{"compound": "Ba2FeSbO6", "space_group": "R-3m", "method": "r2SCAN", "crystallographic density D_x [g/cc]": 6.45, "ΔE vs. competing phases [meV per atom]": 49, "E_coh per atom [eV per atom]": 5.14}